{"compound": "(001)-oriented RuFe surface", "space_group": "Fd-3m", "system": "film thickness 3.7 Å", "method": "optB88-vdW", "remark": "not the ground state", "average DOS within approximately ±0.2 eV of the Fermi level [states/eV per atom]": 1.453, "spin polarisation in the vicinity of the Fermi level [%]": -3.38, "maximum atom-resolved spin moment [Bohr magnetons]": 2.792}
{"compound": "(001)-oriented rutile tungsten(IV) oxide surface", "system": "film thickness 4.1 Å", "method": "PBEsol", "average DOS within approximately ±0.2 eV of the Fermi level [states/eV per atom]": 0.287}
{"compound": "(010)-oriented marcasite-type chromium diantimonide surface", "system": "film thickness 13.5 Å", "method": "LDA", "work function φ [eV]": 4.7}
{"compound": "(110)-oriented ordered Sn0.25Si0.75 surface", "space_group": "C2/m", "system": "H-terminated 11.6 Å slab", "method": "LDA", "remark": "doubtful: it includes the strain energy of another functional's geometry", "surface energy referenced to the bulk and molecular H2 [J/m²]": 0.205}
{"compound": "(10-10)-oriented ε-tantalum(III) nitride surface", "space_group": "P-62m", "system": "film thickness 10.6 Å", "method": "MACE-MPA-0 (machine-learned potential)", "specific surface energy [J/m²]": 2.7}
{"compound": "(010)-oriented TiHfN surface", "space_group": "Cmmm", "system": "film thickness 11.2 Å", "method": "PET-MAD-S 1.6 (machine-learned potential)", "specific surface energy [J/m²]": 2.7}
{"compound": "ScIn2GaO6", "space_group": "R3", "system": "neutral In-on-Sc antisite, 40-atom cell, from the pure elements", "method": "PBE", "remark": "doubtful: it includes the strain energy of another functional's geometry", "ΔE_f [eV]": 4.9}
{"compound": "ZrHfCo4Si3Ge", "space_group": "Amm2", "method": "MACE-MPA-0 (machine-learned potential)", "G_VRH [GPa]": 91.26, "polycrystalline Young's modulus (Hill) [GPa]": 234.3, "Γ-point frequency of the computational cell's topmost phonon branch [cm⁻¹]": 445.9, "formation energy referenced to the Cmmm phases of Co4HfZrSi4 and Co4HfZrGe4 [meV per atom]": 0.41, "ν_VRH": 0.284, "longitudinal wave velocity of the polycrystalline aggregate [km/s]": 6.155}